{"formula": "Pt2NiAgCu8", "sg": "P2/m", "case": "neutral Ni-on-Pt antisite (Ni_{Pt}), 24-atom supercell, referenced to the pure elements", "xc": "r²SCAN", "ΔEf [eV]": 0.85}
{"formula": "CrAlF6", "sg": "P-31c", "case": "In replacing Al (In_{Al}), site fraction 1/6", "xc": "GGA-PBEsol", "ΔE_sub [eV]": 4.47}
{"formula": "SrInSn4", "sg": "Immm", "case": "(010) surface, 14.0-Å-thick slab", "xc": "rVV10", "remark": "doubtful: it includes the strain energy of another functional's geometry", "surface energy σ [J/m2]": 0.71}
{"formula": "HfNH", "sg": "F-43m", "case": "(110) surface, 10.4-Å-thick slab", "xc": "GGA-PBEsol", "IP [eV]": 4.48}
{"formula": "Fe5Pt4Pd", "sg": "P2/m", "xc": "HSE12s", "density of states N(E) averaged over approximately EF ± 0.2 eV [states/eV per atom]": 0.350, "spin polarization near the Fermi level [%]": -37.81, "largest local spin magnetic moment μ_spin [Bohr magnetons]": 3.563}
{"formula": "HfSn2S2Se4", "case": "2D form", "xc": "GGA-PBEsol", "CBM depth below vacuum [eV]": 5.57}
{"formula": "PtOF2", "sg": "Pca2_1", "case": "2D form, 2 monolayers", "xc": "HSE06+D3", "theoretical energy gap [eV]": 2.42}
{"formula": "Ga3Al4P2As5", "sg": "I-4m2", "case": "Si substituting for Al (next to 2 As and 2 P), 1 in 8", "xc": "GGA-PBEsol", "theoretical max. energy gap near EF [eV]": 0.870, "theoretical E_LUMO − E_HOMO [eV]": 0.000}